NH3 adsorbed on Mo(110) precovered with 1.7 PhEt per nm², 1.75 nm² cell, PhEt: ethylbenzene
functional: optB88-vdW//rev-vdW-DF2
remark: the same calculation in rev-vdW-DF2 missed its lab check on clean surfaces; the search may have missed a lower arrangement of the layer; the clean surface's cell may differ in width
change in adsorption energy from the clean surface (positive if weaker): 0.25 eV

NH<sub>2</sub>NH coadsorbed with EtCp on Ru(0001) (EtCp preadsorbed at 1.9 nm⁻²), 1.59 nm² cell
functional: optB88-vdW//rev-vdW-DF2
remark: the same calculation in rev-vdW-DF2 missed its lab check on clean surfaces; the clean surface's cell may differ in width
change in adsorption energy from the clean surface (positive if weaker): 0.38 eV